Compound	Symmetry	Case	Theory	Result
TiTaO4	P-4m2	at 16 GPa	HSE06	maximum atom-resolved spin moment 0.698 Bohr magnetons
B3Al2Sb5	Imm2	-	PBEsol	N(E) within ~0.2 eV of E_F 0.046 states/eV per atom